DFT results

Cd2CaC3N6 (space group C2/m) by r²SCAN (remark: doubtful: it includes the strain energy of another functional's geometry) => energy of mixing ΔE_mix (reference states: CaCN2 and CdCN2, both in space group R-3m) -0.072 meV per atom